First-principles data

Task: estimate the r2SCAN+rVV10 result for CdIn4Sb4S [R3m].
Answer: CIE 1976 lightness 70, a* (CIELAB colour) 0.00, b* 5 and C*_ab 5

Task: estimate the DFT-r2SCAN result for AuBaGe2 [Cmcm].
Answer: CIE 1976 lightness 73, a* (CIELAB colour) 2, b* 0.00 and C*_ab 2

Q: What does DFT-r2SCAN give for BiIn4Mg [Cmcm]?
A: The CIE 1976 lightness is 93, the a* (CIELAB colour) is 0.00, the b* is 0.00 and the C*_ab is 1.

Task: estimate the DFT-r2SCAN result for TcZr2 [Cmcm].
Answer: CIE 1976 lightness 78, a* (CIELAB colour) -1, b* -2 and C*_ab 2